crystal  symmetry  case  theory  DOS near EF (about ±0.2 eV) [states/eV per atom]
orthorhombic BiSb3Se2Te4  Imm2  at p = 0.5 GPa  DFT (PBEsol)  0.594